first transition state in the aqueous cleavage of the Si-Si bond of SiH2(OH)-SiH2PH2 (a cluster model of phosphorus-doped silicon) by F⁻, 3 further explicit waters, etchant at 1 mol/L, associative path; at this point: Si-F forms / ωB97M-V/SMD//B3LYP-D4 / Si-Si Wiberg bond order (bond to the leaving group): 0.94 / intrinsic atomic orbital charge on the central Si: 0.90 e / intrinsic atomic orbital charge on the leaving Si: 0.34 e / Si-F Wiberg bond order (forming bond): 0.16
first transition state in the aqueous oxidation of the Si-Si bond of SiH2F-SiH3 (a cluster model of silicon) by H2O2, 3 further explicit waters, etchant at 1 mol/L, multistep oxidation; at this point: Si-O forms and 2 H transfers / ωB97M-V/SMD//B3LYP-D4 / Si-Si Wiberg bond order (bond to the leaving group): 0.95 / intrinsic atomic orbital charge on the central Si: 0.92 e / intrinsic atomic orbital charge on the leaving Si: 0.31 e / Si-O Wiberg bond order (forming bond): 0.41
the third transition state in the aqueous cleavage of the Si-Si bond of SiF3-SiH3 (a cluster model of silicon) by F⁻, 3 further explicit waters, etchant at 1 mol/L, associative path; at this point: Si-Si breaks and 2 H transfers / ωB97M-V/SMD//B3LYP-D4 / Si-Si Wiberg bond order (bond to the leaving group): 0.13 / intrinsic atomic orbital charge on the central Si: 2.03 e / intrinsic atomic orbital charge on the leaving Si: -0.27 e
intermediate in the aqueous oxidation of the Si-Si bond of Si(SiH3)2F-SiH3 (a cluster model of silicon) by peracetic acid, 3 further explicit waters, etchant at 1 mol/L, multistep oxidation; at this point: adduct / ωB97M-V/SMD//B3LYP-D4 / Si-Si Wiberg bond order (bond to the leaving group): 0.93 / intrinsic atomic orbital charge on the central Si: 0.59 e / intrinsic atomic orbital charge on the leaving Si: 0.36 e / Si-O Wiberg bond order (new bond): 0.38
the second transition state in the aqueous cleavage of the Si-Si bond of SiH-Si at a corner of a ten-atom cage cut from silicon and capped with H, as on a (111) face (a cluster model of silicon) by HF, 3 further explicit waters, etchant at 1 mol/L, associative path; at this point: Si-Si breaks and H transfer / ωB97M-V/SMD//B3LYP-D4 / Si-Si Wiberg bond order (bond to the leaving group): 0.08 / intrinsic atomic orbital charge on the central Si: 0.71 e / intrinsic atomic orbital charge on the leaving Si: -0.27 e
transition state in the aqueous oxidation of the Si-Si bond of SiH(SiH3)2-SiH3 (a cluster model of silicon) by H2O2 with HCl, 3 further explicit waters, etchant at 1 mol/L, its parts already together, one-step oxidation; at this point: 2 Si-O bonds form, Si-Si breaks, O-O breaks and H transfer / ωB97M-V/SMD//B3LYP-D4 / Si-Si Wiberg bond order (bond to the leaving group): 0.76 / intrinsic atomic orbital charge on the central Si: 0.04 e / intrinsic atomic orbital charge on the leaving Si: 0.55 e / Si-O Wiberg bond order (forming bond): 0.16
first transition state in the aqueous cleavage of the Si-Si bond of SiH2(OH)-SiH2SiH3 (a cluster model of silicon) by HF, 3 further explicit waters, etchant at 1 mol/L, associative path; at this point: Si-F forms and H transfer / ωB97M-V/SMD//B3LYP-D4 / Si-Si Wiberg bond order (bond to the leaving group): 0.95 / intrinsic atomic orbital charge on the central Si: 0.91 e / intrinsic atomic orbital charge on the leaving Si: 0.16 e / Si-F Wiberg bond order (forming bond): 0.19
the intermediate in the aqueous cleavage of the Si-Si bond of SiH2(SiH3)-SiH3 (a cluster model of silicon) by H2F3⁻, 3 further explicit waters, etchant at 1 mol/L, associative path; at this point: adduct / ωB97M-V/SMD//B3LYP-D4 / Si-Si Wiberg bond order (bond to the leaving group): 0.97 / intrinsic atomic orbital charge on the central Si: 0.48 e / intrinsic atomic orbital charge on the leaving Si: 0.33 e / Si-F Wiberg bond order (new bond): 0.25
first transition state in the aqueous cleavage of the Si-Si bond of SiH(OH)-Si on an edge of a ten-atom cage cut from silicon and capped with H, as on a (100) face (a cluster model of silicon) by F⁻, 3 further explicit waters, etchant at 1 mol/L, associative path; at this point: Si-F forms / ωB97M-V/SMD//B3LYP-D4 / Si-Si Wiberg bond order (bond to the leaving group): 0.94 / intrinsic atomic orbital charge on the central Si: 0.77 e / intrinsic atomic orbital charge on the leaving Si: 0.01 e / Si-F Wiberg bond order (forming bond): 0.12
first transition state in the aqueous oxidation of the Si-Si bond of Si(SiH3)2(OH)-SiH3 (a cluster model of silicon) by peracetic acid with HF, 3 further explicit waters, etchant at 1 mol/L, its parts already together, multistep oxidation; at this point: Si-O forms and H transfer / ωB97M-V/SMD//B3LYP-D4 / Si-Si Wiberg bond order (bond to the leaving group): 0.93 / intrinsic atomic orbital charge on the central Si: 0.64 e / intrinsic atomic orbital charge on the leaving Si: 0.34 e / Si-O Wiberg bond order (forming bond): 0.29
first transition state in the aqueous oxidation of the Si-Si bond of Si(OH)-Si under the dimer of a nine-atom cage cut from Si(100) and capped with H (a cluster model of silicon) by HO2⁻, 3 further explicit waters, etchant at 1 mol/L, multistep oxidation; at this point: Si-O forms / ωB97M-V/SMD//B3LYP-D4 / Si-Si Wiberg bond order (bond to the leaving group): 0.92 / intrinsic atomic orbital charge on the central Si: 0.67 e / intrinsic atomic orbital charge on the leaving Si: 0.17 e / Si-O Wiberg bond order (forming bond): 0.18
second transition state in the aqueous oxidation of the Si-Si bond of SiH2-SiH2 in the ring SiH2(SiH2)3 (a cluster model of amorphous silicon) by HO2⁻, 3 further explicit waters, etchant at 1 mol/L, multistep oxidation; at this point: Si-Si breaks / ωB97M-V/SMD//B3LYP-D4 / Si-Si Wiberg bond order (bond to the leaving group): 0.27 / intrinsic atomic orbital charge on the central Si: -0.29 e / intrinsic atomic orbital charge on the leaving Si: 0.70 e
second transition state in the aqueous cleavage of the Si-Si bond of Si(OH)3-SiH3 (a cluster model of silicon) by HF2⁻, 3 further explicit waters, etchant at 1 mol/L, associative path; at this point: Si-Si breaks and H transfer / ωB97M-V/SMD//B3LYP-D4 / Si-Si Wiberg bond order (bond to the leaving group): 0.14 / intrinsic atomic orbital charge on the central Si: 1.96 e / intrinsic atomic orbital charge on the leaving Si: -0.31 e
the first transition state in the aqueous cleavage of the Si-Si bond of Si(OSiH3)3-SiH3 (a cluster model of silicon under its native oxide) by water, 3 further explicit waters, in pure water, associative path; at this point: Si-O forms and 2 H transfers / ωB97M-V/SMD//B3LYP-D4 / Si-Si Wiberg bond order (bond to the leaving group): 0.86 / intrinsic atomic orbital charge on the central Si: 1.50 e / intrinsic atomic orbital charge on the leaving Si: 0.28 e / Si-O Wiberg bond order (forming bond): 0.51
the first transition state in the aqueous cleavage of the Si-Si bond of Si(SiH3)F2-SiH3 (a cluster model of silicon) by two HF, 3 further explicit waters, etchant at 1 mol/L, its parts already together, associative path; at this point: Si-F forms / ωB97M-V/SMD//B3LYP-D4 / Si-Si Wiberg bond order (bond to the leaving group): 0.94 / intrinsic atomic orbital charge on the central Si: 1.17 e / intrinsic atomic orbital charge on the leaving Si: 0.35 e / Si-F Wiberg bond order (forming bond): 0.17
second transition state in the aqueous cleavage of the Si-Si bond of Si(OH)3-SiH3 (a cluster model of silicon) by water, 6 further explicit waters, in pure water, associative path; at this point: Si-Si breaks and H transfer / ωB97M-V/SMD//B3LYP-D4 / Si-Si Wiberg bond order (bond to the leaving group): 0.33 / intrinsic atomic orbital charge on the central Si: 1.82 e / intrinsic atomic orbital charge on the leaving Si: -0.21 e
intermediate in the aqueous cleavage of the Si-Si bond of SiH(OSiH3)(SiH3)-SiH3 (a cluster model of silicon's native oxide) by HF, 3 further explicit waters, etchant at 1 mol/L, associative path; at this point: adduct / ωB97M-V/SMD//B3LYP-D4 / Si-Si Wiberg bond order (bond to the leaving group): 0.95 / intrinsic atomic orbital charge on the central Si: 0.75 e / intrinsic atomic orbital charge on the leaving Si: 0.34 e / Si-F Wiberg bond order (new bond): 0.41
solute SiH(GeH₃)₂-SiH₃ in liquid H2O, reactant state, dash marks the bond to be attacked / ωB97M-V/SMD//B3LYP-D4 / Si-Si Wiberg bond order (bond to the leaving group): 1 / intrinsic atomic orbital charge on the central Si: 0.09 e / intrinsic atomic orbital charge on the leaving Si: 0.41 e / HOMO energy: -9.526 eV / LUMO energy (may be a diffuse state): 1.182 eV
first transition state in the aqueous oxidation of the Si-Si bond of Si(SiH3)2(OH)-SiH3 (a cluster model of silicon) by HO2⁻, 1 further explicit water, etchant at 1 mol/L, multistep oxidation; at this point: Si-O forms / ωB97M-V/SMD//B3LYP-D4 / Si-Si Wiberg bond order (bond to the leaving group): 0.94 / intrinsic atomic orbital charge on the central Si: 0.59 e / intrinsic atomic orbital charge on the leaving Si: 0.35 e / Si-O Wiberg bond order (forming bond): 0.12
intermediate in the aqueous cleavage of the Si-Si bond of Si(OH)3-SiH3 (a cluster model of silicon) by HF with acetic acid, 3 further explicit waters, etchant at 1 mol/L, its parts already together, associative path; at this point: adduct / ωB97M-V/SMD//B3LYP-D4 / Si-Si Wiberg bond order (bond to the leaving group): 0.88 / intrinsic atomic orbital charge on the central Si: 1.54 e / intrinsic atomic orbital charge on the leaving Si: 0.28 e / Si-F Wiberg bond order (new bond): 0.38
the first intermediate in the aqueous cleavage of the Si-Si bond of Si(SiH3)(SnH3)(OH)-SiH3 (a cluster model of SiGeSn) by OH⁻, 3 further explicit waters, etchant at 1 mol/L, associative path; at this point: adduct / ωB97M-V/SMD//B3LYP-D4 / Si-Si Wiberg bond order (bond to the leaving group): 0.94 / intrinsic atomic orbital charge on the central Si: 0.58 e / intrinsic atomic orbital charge on the leaving Si: 0.35 e
second transition state in the aqueous cleavage of the Si-Si bond of SiH2(OH)-SiH2F (a cluster model of silicon) by water, 3 further explicit waters, in pure water, associative path; at this point: Si-Si breaks and 2 H transfers / ωB97M-V/SMD//B3LYP-D4 / Si-Si Wiberg bond order (bond to the leaving group): 0.31 / intrinsic atomic orbital charge on the central Si: 1.26 e / intrinsic atomic orbital charge on the leaving Si: 0.30 e
aqueous SiH2-SiH2 in the ring SiH2(SiH2)4, reactant state, dash marks the bond to be attacked / ωB97M-V/SMD//B3LYP-D4 / Si-Si Wiberg bond order (bond to the leaving group): 1 / intrinsic atomic orbital charge on the central Si: 0.21 e / intrinsic atomic orbital charge on the leaving Si: 0.22 e / HOMO energy: -9.359 eV / LUMO energy (may be a diffuse state): 0.738 eV
second transition state in the aqueous oxidation of the Si-Si bond of SiH(OH)-SiH2 in the ring SiH(OH)(SiH2)4 (a cluster model of amorphous silicon) by HO2⁻, 3 further explicit waters, etchant at 1 mol/L, multistep oxidation; at this point: Si-O forms, Si-Si breaks, O-O breaks and H transfer / ωB97M-V/SMD//B3LYP-D4 / Si-Si Wiberg bond order (bond to the leaving group): 0.64 / intrinsic atomic orbital charge on the central Si: 0.96 e / intrinsic atomic orbital charge on the leaving Si: 0.07 e
first intermediate in the aqueous cleavage of the Si-Si bond of SiH2(SiH3)-SiH3 (a cluster model of silicon) by HF2⁻, 3 further explicit waters, etchant at 1 mol/L, associative path; at this point: adduct / ωB97M-V/SMD//B3LYP-D4 / Si-Si Wiberg bond order (bond to the leaving group): 0.97 / intrinsic atomic orbital charge on the central Si: 0.48 e / intrinsic atomic orbital charge on the leaving Si: 0.33 e / Si-F Wiberg bond order (new bond): 0.26
first transition state in the aqueous oxidation of the Si-Si bond of Si(OSiH3)2(SiH3)-SiH3 (a cluster model of silicon under its native oxide) by H2O2, 3 further explicit waters, etchant at 1 mol/L, multistep oxidation; at this point: Si-O forms and H transfer / ωB97M-V/SMD//B3LYP-D4 / Si-Si Wiberg bond order (bond to the leaving group): 0.91 / intrinsic atomic orbital charge on the central Si: 1.04 e / intrinsic atomic orbital charge on the leaving Si: 0.33 e / Si-O Wiberg bond order (forming bond): 0.36
first transition state in the aqueous oxidation of the Si-Si bond of SiH2(OH)-SiH2PH2 (a cluster model of phosphorus-doped silicon) by H2O2, 3 further explicit waters, etchant at 1 mol/L, multistep oxidation; at this point: Si-O forms and H transfer / ωB97M-V/SMD//B3LYP-D4 / Si-Si Wiberg bond order (bond to the leaving group): 0.92 / intrinsic atomic orbital charge on the central Si: 0.89 e / intrinsic atomic orbital charge on the leaving Si: 0.31 e / Si-O Wiberg bond order (forming bond): 0.32
second transition state in the aqueous oxidation of the Si-Si bond of SiHF2-SiH3 (a cluster model of silicon) by HO2⁻, 3 further explicit waters, etchant at 1 mol/L, multistep oxidation; at this point: Si-O forms and Si-O breaks / ωB97M-V/SMD//B3LYP-D4 / Si-Si Wiberg bond order (bond to the leaving group): 0.92 / intrinsic atomic orbital charge on the central Si: 1.29 e / intrinsic atomic orbital charge on the leaving Si: 0.37 e
the second intermediate in the aqueous cleavage of the Si-Si bond of SiH-Si at a corner of a ten-atom cage cut from silicon and capped with H, as on a (111) face (a cluster model of silicon) by F⁻, 3 further explicit waters, etchant at 1 mol/L, associative path; at this point: with the bond broken and a new group on the center / ωB97M-V/SMD//B3LYP-D4 / Si-Si Wiberg bond order (bond to the leaving group): 0.05 / intrinsic atomic orbital charge on the central Si: 0.71 e / intrinsic atomic orbital charge on the leaving Si: -0.26 e / Si-F Wiberg bond order (new bond): 0.55
the second transition state in the aqueous oxidation of the Si-Si bond of SiH2-SiH2 in the ring SiH2(SiH2)4 (a cluster model of amorphous silicon) by HO2⁻, 3 further explicit waters, etchant at 1 mol/L, multistep oxidation; at this point: Si-O forms, Si-Si breaks, O-O breaks and H transfer / ωB97M-V/SMD//B3LYP-D4 / Si-Si Wiberg bond order (bond to the leaving group): 0.71 / intrinsic atomic orbital charge on the central Si: 0.58 e / intrinsic atomic orbital charge on the leaving Si: 0.16 e
intermediate in the aqueous cleavage of the Si-Si bond of Si(SiH3)2(OH)-SiH3 (a cluster model of silicon) by water, 3 further explicit waters, in pure water, associative path; at this point: adduct / ωB97M-V/SMD//B3LYP-D4 / Si-Si Wiberg bond order (bond to the leaving group): 0.91 / intrinsic atomic orbital charge on the central Si: 0.76 e / intrinsic atomic orbital charge on the leaving Si: 0.28 e
intermediate in the aqueous cleavage of the Si-Si bond of SiH(SiH3)F-SiH3 (a cluster model of silicon) by water, 3 further explicit waters, in pure water, associative path; at this point: adduct / ωB97M-V/SMD//B3LYP-D4 / Si-Si Wiberg bond order (bond to the leaving group): 0.95 / intrinsic atomic orbital charge on the central Si: 0.77 e / intrinsic atomic orbital charge on the leaving Si: 0.33 e / Si-O Wiberg bond order (new bond): 0.44